First-principles data

Na$_{3}$Li$_{2}$ReO$_{6}$ (C2, #5)
functional: r2SCAN
formation energy: -1.99 eV/atom

BaSr$_{3}$Mg$_{2}$P$_{3}$Cl$_{3}$ (Cm, #8)
functional: r2SCAN
remark: doubtful: it includes the strain energy of another functional's geometry
formation energy: -1.56 eV/atom

Zr$_{3}$Ru$_{2}$WSi$_{3}$ (Amm2, #38)
functional: MACE-MPA-0 (machine-learned potential)
formation energy: -0.83 eV/atom

Ga$_{4}$SeS$_{3}$ (Cm, #8)
functional: PBE+D3(BJ)
formation energy: -0.68 eV/atom

Cd3Se2Te (P63mc)
functional: PBEsol
formation energy: -0.47 eV/atom

VNbO4 (Pmma)
functional: r2SCAN
remark: doubtful: it includes the strain energy of another functional's geometry
formation energy: -2.71 eV/atom

TaMoSe$_{4}$ (Cm, #8), free-standing 2D crystal, 1 monolayer
functional: PET-MAD-S 1.6 (machine-learned potential)
remark: doubtful: it includes the strain energy of another functional's geometry
formation energy: -0.83 eV/atom

Ag3Au2Bi (R32)
functional: LDA
formation energy: 0.07 eV/atom

Ge3Si3N8 (C2)
functional: LDA
formation energy: -0.87 eV/atom

HfSiN$_{2}$O (Cc, #9)
functional: LDA
formation energy: -2.16 eV/atom

Ta3W4Mo (Pmm2)
functional: PBE
remark: doubtful: it includes the strain energy of another functional's geometry
formation energy: 0.08 eV/atom

HfZrGe2O8 (I-4m2)
functional: PBEsol
remark: doubtful: it includes the strain energy of another functional's geometry
formation energy: -2.62 eV/atom

WMoS$_{4}$ (Pmma, #51), free-standing 2D crystal, 1 monolayer
functional: PBE+D3(BJ)
formation energy: -0.88 eV/atom

HfZrSe$_{3}$Te (P2$_{1}$/m, #11), free-standing 2D crystal, 1 monolayer
functional: optB88-vdW
remark: doubtful: it includes the strain energy of another functional's geometry
formation energy: -1.21 eV/atom

HfZrS$_{4}$ (P2/m, #10)
functional: LDA
remark: doubtful: it includes the strain energy of another functional's geometry
formation energy: -1.69 eV/atom

Hf$_{2}$GeSi$_{3}$N$_{8}$ (Pm, #6)
functional: PBE
remark: doubtful
formation energy: -0.91 eV/atom

ilmenite-type zinc metagermanate
functional: MACE-MPA-0 (machine-learned potential)
formation energy: -1.70 eV/atom

YSc$_{2}$AlN$_{4}$ (C2/m, #12)
functional: PBE
formation energy: -1.53 eV/atom

α-lanthanum dicarbide
functional: WC
remark: doubtful: it includes the strain energy of another functional's geometry
formation energy: -0.16 eV/atom
measured: formation enthalpy -17 kcal/mol (298 K)

WReS$_{3}$Te (P2$_{1}$/m, #11), free-standing 2D crystal, 1 monolayer
functional: rVV10
formation energy: -0.35 eV/atom

TaSnS$_{4}$ (P2/m, #10), free-standing 2D crystal, 1 monolayer
functional: MACE-MPA-0 (machine-learned potential)
remark: doubtful: it includes the strain energy of another functional's geometry
formation energy: -0.67 eV/atom

BaSrPb2O6 (Imm2)
functional: LDA
formation energy: -2.06 eV/atom

rock-salt tin arsenide
functional: PBEsol+D3(BJ)
remark: doubtful: it includes the strain energy of another functional's geometry
formation energy: -0.14 eV/atom

antimony selenide (Sb$_{2}$Se$_{3}$) (Pnma, #62), free-standing 2D crystal, 1 monolayer
functional: PBE+D3
remark: doubtful: it includes the strain energy of another functional's geometry
formation energy: -0.16 eV/atom